First-principles data

I⁺ loss from the rearranged gas-phase GeH$_2$I$_2$⁺ ion to give GeH$_2$I / ωB97M-V//ωB97X-D3(BJ) (remark: not checked against measurements) / energy of dissociation at 0 K 3.76 eV
F⁺ elimination from GaF$_2$⁺ in vacuum to yield GaF / ωB97M-V//ωB97X-D3(BJ) (remark: not checked against measurements) / energy of dissociation at 0 K 10.99 eV
gas-phase dissociation WO2Et2⁺ (rearranged) → W(O)Et2 + O⁺ / ωB97M-V//ωB97X-D3(BJ) (remark: not checked against measurements; a ground state's spin is unsure) / energy of dissociation at 0 K 11.84 eV
gas-phase dissociation GaH3(thf)⁻ (in loosely held pieces) → GaH2(thf) + H⁻, thf: tetrahydrofuran / ωB97M-V//ωB97X-D3(BJ) (remark: not checked against measurements; the ion is at best metastable; a dipole-bound anion wouldn't show in this basis) / energy of dissociation at 0 K 2.61 eV